Computed values

Within r2SCAN, Sr$_{4}$Mo$_{4}$O$_{11}$ (space group #12) is found to have a volume of 13 Å³/atom.

Cu2SiS3 (space group Cmc21) was studied in r2SCAN, where its volume equals 17 Å³/atom.

RuSF$_{2}$ (space group #14) was studied in r²SCAN+rVV10, where its volume equals 14 Å³/atom.

Within r²SCAN+rVV10, ordered GeSe$_{0.8}$S$_{0.2}$ (space group #166) is found to have a volume of 21 Å³/atom.

ZrAsTe (space group #71) was studied in r²SCAN+rVV10, where its volume equals 24 Å³/atom.

KCaFeRu3P4 (space group Pmm2) was studied in r2SCAN, where its volume equals 18 Å³/atom.

Within r²SCAN+rVV10, Gd$_{2}$SnO$_{5}$ (space group #62) is found to have a volume of 15 Å³/atom.

Ti$_{2}$AuZnSb$_{3}$ (space group #11) was studied in r²SCAN+rVV10, where its volume equals 20 Å³/atom.

Sc2SnO4 (space group P21/c) was studied in r²SCAN+rVV10, where its volume equals 14 Å³/atom.

Within r2SCAN, NbFe$_{2}$Au$_{7}$ (space group #123) is found to have a volume of 17 Å³/atom.

LaYSnSe$_{5}$ (space group #55) (spin polarization neglected) was studied in r²SCAN+rVV10, where its volume equals 25 Å³/atom.

Within r2SCAN, InTi$_{3}$N$_{3}$ (space group #123) is found to have a volume of 12 Å³/atom.

Within r²SCAN+rVV10, Cr$_{2}$RuSb$_{6}$ (space group #140) is found to have a volume of 21 Å³/atom.

Bi$_{2}$NbO$_{5}$ (space group #3) was studied in r²SCAN+rVV10, where its volume equals 15 Å³/atom.

Within r2SCAN, CaCuZnMnSe4 (space group P3m1) is found to have a volume of 23 Å³/atom.

Within r2SCAN, Y$_{4}$GaN$_{5}$ (space group #31) is found to have a volume of 14 Å³/atom.

Within r2SCAN, VAu$_{2}$N (space group #156) is found to have a volume of 13 Å³/atom.

CaRuSiSe$_{5}$ (space group #7) was studied in r2SCAN, where its volume equals 25 Å³/atom.

Within r2SCAN, Pd$_{2}$HfO$_{5}$ (space group #10) is found to have a volume of 12 Å³/atom.

MnRuCu$_{3}$As (space group #26) was studied in r2SCAN, where its volume equals 13 Å³/atom.

Within r2SCAN, Ba$_{4}$CoFeN$_{4}$ (space group #11) is found to have a volume of 22 Å³/atom.

Within r²SCAN+rVV10, Tl$_{2}$SiTeO$_{6}$ (space group #163) is found to have a volume of 16 Å³/atom.

Within r²SCAN+rVV10, Al2ZrS5 (space group C2/c) is found to have a volume of 20 Å³/atom.

ZnB4Sb3 (space group P1) was studied in r²SCAN+rVV10, where its volume equals 17 Å³/atom.

Within r2SCAN, SrTaCu$_{2}$As$_{3}$ (space group #14) is found to have a volume of 23 Å³/atom.

Within r2SCAN, Fe5Ga2Si (space group I4/mmm) is found to have a volume of 12 Å³/atom.

Within r²SCAN+rVV10, Zn$_{2}$O(CN$_{2}$) (space group #115) is found to have a volume of 12 Å³/atom.

IrV$_{2}$O$_{7}$ (space group #52) was studied in r²SCAN+rVV10, where its volume equals 10 Å³/atom.

K2Na2CdSbAs (space group R3m) was studied in r2SCAN, where its volume equals 36 Å³/atom.

TaO2F (space group P3121) was studied in r2SCAN, where its volume equals 15 Å³/atom.

NiGa2Sb3 (space group P4/mmm) was studied in r²SCAN+rVV10, where its volume equals 22 Å³/atom.

FeAl$_{2}$ (space group #123) was studied in r2SCAN, where its volume equals 15 Å³/atom.